rock-salt quicklime (at 4 gigapascals) was studied in CAM-B3LYP, where its computed minimum vertical band gap equals 9.003 eV. In experiments on CaO (NaCl type, Fm-3m) at ambient pressure, the smallest direct gap is 6.88 eV (single crystal, 2 K, direct gap at X point).
KNbO3 (Amm2) (+2.25% shear strain between [001] and [100]) was studied in GW (G0W0@r2SCAN), where its computed minimum vertical band gap equals 4.571 eV.
Rb2LiGaF6 (Fm-3m) was studied in HSE06, where its computed minimum vertical band gap equals 8.851 eV.
InGaPSb (Pmm2) (+1.5% uniaxial strain along [100]) was studied in HSE06, where its computed minimum vertical band gap equals 0.618 eV, its strain energy per atom equals 1.611 meV/atom and its applied uniaxial stress (σ > 0 for tension) equals 1.267 GPa.
Cs3NaMoWO8 (P3m1) (+1% equibiaxial strain in (0001)) was studied in optB88-vdW, where its computed minimum vertical band gap equals 4.689 eV.
Within r2SCAN, InAlPAs (Pmm2) (+1.5% uniaxial strain along [001], other dimensions held) is found to have a computed minimum vertical band gap of 1.256 eV.
CSe (Pnma) (at 0.5 gigapascals) was studied in HSE06+D3, where its computed minimum vertical band gap equals 3.876 eV.
InGaS2Se (Cm) (+0.75% equibiaxial strain in (001)) was studied in HSE06, where its computed minimum vertical band gap equals 1.462 eV, its strain energy per atom equals 0.568 meV/atom and its half-trace of the in-plane stress tensor (compression negative) equals 0.468 GPa.
Within r2SCAN, LiVF6 (C2/m) (ε = +2.4% along [001], all other strain components zero) is found to have a computed minimum vertical band gap of 3.442 eV.
Within DD-r2SCANH, NaIn3P2Se2 (P-4m2) is found to have a computed minimum vertical band gap of 1.931 eV.
SrCaAl2Si2O8F2 (C2) (-2.25% equibiaxial strain in (010)) was studied in GW (G0W0@r2SCAN), where its computed minimum vertical band gap equals 8.418 eV.
Within M08-HX, BaO (barium oxide) (P63/mmc) (at 2 gigapascals) is found to have a computed minimum vertical band gap of 5.011 eV. In the lab, BaO (NaCl type, Fm-3m) at ambient pressure shows a smallest direct gap of 3.98 eV (single crystal, 2 K, direct gap at X point).